formula, space group, system, method, remark, result
bixbyite indium oxide, -, "nitrogen-on-oxygen substitution complexed with a titanium-on-indium substitution (N_{O}–Ti_{In}), charge 0, C1 symmetry, local vibrational mode: the highest of 3, mainly a stretch of Ti-N", RPBE at r²SCAN's lattice, "its lab check passed, but had no case like this; the structure may be metastable in r2SCAN", wave number within the harmonic approximation 762 1/cm
hydroxylated monoclinic HfO₂(1̄11) with terminal and bridging OH densities of 2.3 and 2.3 nm⁻² respectively, -, "band of the O-H stretch of hydrogen-bonded OH bonded to two Hf (the lower in wavenumber of 2 such; one mode per cell) at the reacting site before the step O-H* + O-MoO2Cl* → (O)2MoO2* + HCl (earlier: MoO2Cl2 binds at O-H and loses Cl as HCl), 1.3 nm² cell", GGA-PBEsol, "such values missed their lab check in r2SCAN+rVV10; other bonds also changed, which the equation doesn't show", wave number (harmonic) 2799 1/cm
ordered Hf₀.₅Zr₀.₅O₂, "Pc, monoclinic", "tungsten-on-hafnium substitution complexed with interstitial hydrogen (W_{Hf}–Hᵢ), polar orthorhombic phase, Hf and Zr in alternate (001) planes, charge -2, C1 symmetry, local vibrational mode: the 2nd highest of 3", RPBE at r²SCAN's lattice, -, wave number within the harmonic approximation 1295 1/cm
α-cristobalite SiO₂(101) slab bearing 4.9 single silanols (≡Si-OH) per square nanometer of surface, -, "loss peak (mostly the O-H stretch of OH bonded to Ta; the higher in wavenumber of 2 such) in the infrared difference spectrum (after less before, reacting groups only, field normal to the surface, 20 cm-1 line width) of the step Ta-O-H* + HfCl4 → Ta-O-HfCl3* + HCl (earlier: TaCl5 binds at O-H and loses Cl as HCl, then H2O replaces the grafted group's Cl with OH, releasing HCl (four times)), 1.6 nm² cell", r²SCAN+rVV10, such values missed their lab check in r2SCAN+rVV10; the product may have lower forms, wave number (harmonic) 3839 1/cm
clean Pt(111) surface, -, "band of the Mo-O stretch of O bonded to Mo (one mode per cell) at the reacting site after the step MoO2Cl2 → MoOCl2* + O*, 1.1 nm² cell", r²SCAN+rVV10, such values missed their lab check in r2SCAN+rVV10; the product may have lower forms, wave number (harmonic) 1009 1/cm
Si(100)-(2×1)-H phase with all dimers doubly occupied as H–Si–Si–H, -, "band of the antisymmetric C-H stretch of CH3 bonded to C (12 modes per cell) at the reacting site after the step Si-H* + Mo(NtBu)2(NMe2)2 → Si-Mo(NtBu)2(NMe2)* + HNMe2, 1.2 nm² cell", rev-vdW-DF2, the product may have lower forms, intensity-weighted band center in the harmonic approximation 3015 1/cm
bare Ru(0001), -, "band of the bend of CH bonded to two C (mixed with the bend of CH bonded to two C and Ru; one mode per cell) at the reacting site before the step C5H5* + H* → CpH (earlier: CpH dissociates at a bond to H), 1.0 nm² cell", GGA-PBEsol, such values missed their lab check in r2SCAN+rVV10, wave number (harmonic) 868 1/cm
β-Si₃N₄(0001) functionalized with OH at 6.0/nm² and NH at 6.0/nm², -, "band of the N-H stretch of hydrogen-bonded NH bonded to two Si (one mode per cell) at the reacting site after the step O-H* + HfCl4 → O-HfCl3* + HCl, 1.5 nm² cell", r²SCAN+rVV10, such values missed their lab check in r2SCAN+rVV10; the product may have lower forms, wave number (harmonic) 3494 1/cm; harmonic vibrational frequency upon H-to-D isotopic substitution 2553 1/cm
wurtzite gallium nitride, "P6₃mc, hexagonal", "calcium-on-gallium substitution complexed with interstitial beryllium (Ca_{Ga}–Beᵢ), charge +1, C1 but nearly Cs symmetry, local vibrational mode: the highest of 9 found about its light atoms, mainly a stretch of N-Be", PBEsol at r²SCAN's lattice, further local modes may be missing, wave number within the harmonic approximation 977 1/cm
monoclinic ZrO2, P21/c, "C on O's site next to Ga on Zr's site, charge +3, at a 3-fold site of O, C1 symmetry, local vibrational mode: the highest of 3, an asymmetric O-C-O stretch", r²SCAN, "its lab check passed, but had no case like this", wave number within the harmonic approximation 1446 1/cm; vibrational frequency in the harmonic approximation with the defect's C labelled as ¹³C rather than ¹²C 1408 1/cm
cubic yttrium oxide, -, "nitrogen-on-oxygen substitution complexed with an yttrium monovacancy (N_{O}–V_{Y}), charge +4, C1 symmetry, local vibrational mode: the 2nd highest of 6", HSE06 at r²SCAN's lattice, "its lab check passed, but had no case like this", wave number within the harmonic approximation 1437 1/cm
"hydroxylated α-Al2O3(0001), with 15.3 bridging OH per nm²", -, "band of the Mo-F stretch of F bonded to Mo (mixed with the Al-O stretch of OH bonded to two Al; the lower in wavenumber of 2 such; one mode per cell) at the reacting site before the step O-H* + O-MoF5* → (O)2MoF4* + HF (earlier: MoF6 binds at O-H and loses F as HF), 1.4 nm² cell", GGA-PBEsol, "such values missed their lab check in r2SCAN+rVV10; less sure, as it couples to atoms that were held", wave number (harmonic) 561 1/cm
hexagonal boron nitride, -, "nitrogen-on-boron antisite defect complexed with a boron monovacancy (N_{B}–V_{B}), at the measured lattice, charge 0, Cs symmetry, local vibrational mode: the only one, mainly a stretch of N-N", RPBE, may lie within the host's longitudinal optical band, wave number within the harmonic approximation 1552 1/cm
clean (2 × 1) Ge(001) surface, -, "band of the symmetric P-H stretch of PH2 bonded to Ge (one mode per cell) at the reacting site after the step PH3(g) → PH2* + H* (at the two atoms of one dimer (bare Ge and bare Ge)), 2.6 nm² cell", rev-vdW-DF2, the product may have lower forms, wave number (harmonic) 2249 1/cm
bare Ir(111), -, "band of the symmetric C-H stretch of CH3 bonded to Si (2 modes per cell) at the reacting site after the step SiMe3* → SiMe2* + Me* (earlier: SiMe3(NMe2) dissociates at its bond to NMe2), 1.0 nm² cell", GGA-PBEsol, such values missed their lab check in r2SCAN+rVV10; the product may have lower forms, intensity-weighted band center in the harmonic approximation 2905 1/cm
OH-terminated amorphous InGaZnO₄ (6.9 OH nm⁻²), -, "band of the bend of OH bonded to Ga (the lower in wavenumber of 2 such; one mode per cell) at the reacting site before the step O-H* + Si(OEt)4 → O-Si(OEt)3* + EtOH, 1.2 nm² cell", GGA-PBEsol, "such values missed their lab check in r2SCAN+rVV10; one small patch, and a learned potential made the glass", wave number (harmonic) 813 1/cm